Q: What does DFT-r2SCAN give for sellaite (F2Mg) (-3% (001) biaxial strain, out-of-plane dimension fixed)?
A: The lowest Γ-point phonon frequency excluding acoustic modes (imaginary reported as negative) is 23.42 cm^-1.

Q: What does SevenNet-0+D3(BJ) (machine-learned potential) give for Al4Br6CO in R3m?
A: The lowest Γ-point phonon frequency excluding acoustic modes (imaginary reported as negative) is -98.48 cm^-1.

Task: estimate the DFT (LDA) result for CoNbSi in F-43m.
Answer: lowest Γ-point phonon frequency excluding acoustic modes (imaginary reported as negative) 298.3 cm^-1

Q: What does DFT-PBEsol give for Cu2InNi2Sb in P-6m2?
A: The lowest Γ-point phonon frequency excluding acoustic modes (imaginary reported as negative) is 22.11 cm^-1.

Task: estimate the MACE-MPA-0 (machine-learned potential) result for Ca3F2Fe2O5 in I4/mmm.
Answer: lowest Γ-point phonon frequency excluding acoustic modes (imaginary reported as negative) -102.7 cm^-1

Q: What does MACE-MPA-0 (machine-learned potential) give for Cs2MnBr4 in I4/mmm (remark: not the ground state)?
A: The lowest Γ-point phonon frequency excluding acoustic modes (imaginary reported as negative) is 23.35 cm^-1.

Q: What does PET-OMat-S (machine-learned potential) give for Ta5Cr4Ni in P4/mmm?
A: The lowest Γ-point phonon frequency excluding acoustic modes (imaginary reported as negative) is 39.43 cm^-1.

Task: estimate the PET-OMAD-S+D3(BJ) (machine-learned potential) result for AuCl4K5 in C2/m.
Answer: lowest Γ-point phonon frequency excluding acoustic modes (imaginary reported as negative) 41.48 cm^-1

Q: What does PET-OMat-S (machine-learned potential) give for CoNi7 in P-6m2?
A: The lowest Γ-point phonon frequency excluding acoustic modes (imaginary reported as negative) is 137.4 cm^-1.

Q: What does r²SCAN+D3(BJ) give for Mo2SSe3 in P3m1 (-3% biaxial strain in the (0001) plane)?
A: The lowest Γ-point phonon frequency excluding acoustic modes (imaginary reported as negative) is 28.45 cm^-1.

Task: estimate the PET-OMat-S (machine-learned potential) result for As2Os2SeTe in P-1.
Answer: lowest Γ-point phonon frequency excluding acoustic modes (imaginary reported as negative) 89.57 cm^-1

Q: What does MACE-MPA-0 (machine-learned potential) give for Ge2NbTi2 in P4/mbm?
A: The lowest Γ-point phonon frequency excluding acoustic modes (imaginary reported as negative) is 108.6 cm^-1.

Task: estimate the PET-OMat-S (machine-learned potential) result for AuRh7 in Fm-3m.
Answer: lowest Γ-point phonon frequency excluding acoustic modes (imaginary reported as negative) 95.53 cm^-1

Q: What does MACE-MPA-0 (machine-learned potential) give for As7GaIn6 in R3?
A: The lowest Γ-point phonon frequency excluding acoustic modes (imaginary reported as negative) is 56.34 cm^-1.

Q: What does PET-OMat-S (machine-learned potential) give for CuFeP2 in P2_1/m?
A: The lowest Γ-point phonon frequency excluding acoustic modes (imaginary reported as negative) is 82.77 cm^-1.

Q: What does r²SCAN+D3(BJ) give for C7H9N in C2/c (under 6 GPa) (remark: doubtful: the cell isn't fully relaxed)?
A: The lowest Γ-point phonon frequency excluding acoustic modes (imaginary reported as negative) is 35.48 cm^-1.

Q: What does PET-OMat-S (machine-learned potential) give for Ga4S2Se3 in C2/m?
A: The lowest Γ-point phonon frequency excluding acoustic modes (imaginary reported as negative) is 25.30 cm^-1.

Q: What does SevenNet-l3i5 (machine-learned potential) give for Zr5Au4Co in P4/mmm?
A: The lowest Γ-point phonon frequency excluding acoustic modes (imaginary reported as negative) is 18.79 cm^-1.

Q: What does DFT-PBEsol give for H2SnSr3 in Cmcm?
A: The lowest Γ-point phonon frequency excluding acoustic modes (imaginary reported as negative) is 31.51 cm^-1.

Q: What does PET-OMat-S (machine-learned potential) give for AuPd2Ta in I4/mmm?
A: The lowest Γ-point phonon frequency excluding acoustic modes (imaginary reported as negative) is 110.7 cm^-1.

Task: estimate the MACE-MPA-0 (machine-learned potential) result for Cd2GeSe4 in I-4.
Answer: lowest Γ-point phonon frequency excluding acoustic modes (imaginary reported as negative) 51.24 cm^-1

Q: What does MACE-MPA-0 (machine-learned potential) give for Zn2PbSe4 in I-4?
A: The lowest Γ-point phonon frequency excluding acoustic modes (imaginary reported as negative) is 55.61 cm^-1.

Task: estimate the SevenNet-0 (machine-learned potential) result for F3Pu in P6_3/m.
Answer: lowest Γ-point phonon frequency excluding acoustic modes (imaginary reported as negative) 62.65 cm^-1

Task: estimate the DFT-PBEsol result for Fe6GaIr in R-3m.
Answer: lowest Γ-point phonon frequency excluding acoustic modes (imaginary reported as negative) 105.2 cm^-1

Task: estimate the DFT-PBEsol result for Cs2HgRb2Sb2 in R-3m.
Answer: lowest Γ-point phonon frequency excluding acoustic modes (imaginary reported as negative) 19.85 cm^-1

Q: What does SevenNet-l3i5 (machine-learned potential) give for CoIr2Si4 in C2/m?
A: The lowest Γ-point phonon frequency excluding acoustic modes (imaginary reported as negative) is 83.40 cm^-1.

Task: estimate the PET-OMAD-S (machine-learned potential) result for Al4BSb5 in I-4m2.
Answer: lowest Γ-point phonon frequency excluding acoustic modes (imaginary reported as negative) 48.34 cm^-1

Q: What does DFT-PBEsol give for BiSc5Te4 in Immm?
A: The lowest Γ-point phonon frequency excluding acoustic modes (imaginary reported as negative) is -25.89 cm^-1.

Task: estimate the DFT-HSE06 result for NiRu5W2 in Amm2.
Answer: lowest Γ-point phonon frequency excluding acoustic modes (imaginary reported as negative) 101.7 cm^-1

Q: What does SevenNet-0+D3(BJ) (machine-learned potential) give for Al2F2GeO8SiZn2 in C2?
A: The lowest Γ-point phonon frequency excluding acoustic modes (imaginary reported as negative) is -43.80 cm^-1.

Q: What does GFN1-xTB (tight binding) give for SiSn in F-43m (+1.5% biaxial strain in the (111) plane)?
A: The lowest Γ-point phonon frequency excluding acoustic modes (imaginary reported as negative) is 351.0 cm^-1.

Q: What does PET-OMat-S (machine-learned potential) give for AlFe2Sc2 in Immm?
A: The lowest Γ-point phonon frequency excluding acoustic modes (imaginary reported as negative) is 170.9 cm^-1.